Computed values

Crystal  Case  Method  Remark  Result
Zn_Al near the a-Al2O3/a-InGa3Zn2O8 interface  2.0 Å deep in the a-Al2O3 layer measured from interface 2, bonded to 4 O  HISS  one site in one model; a metastable level in HSE06; the same calculation in HSE06 missed its lab check  0/-1 CTL referenced to the VBM of amorphous InGa3Zn2O8 2.10 eV
In_Hf near the a-HfO2/a-InGa3Zn2O8 interface  0.6 Å deep in the a-HfO2 layer measured from interface 2, bonded to 6 O  r2SCAN  one site in one model; a metastable level in HSE06; includes a wider rearrangement of the stack; involves a charge at which the stack's own anions bond to each other; not converged with the cell's size; the same calculation in HSE06 missed its lab check  +1/0 CTL referenced to the VBM of amorphous InGa3Zn2O8 1.01 eV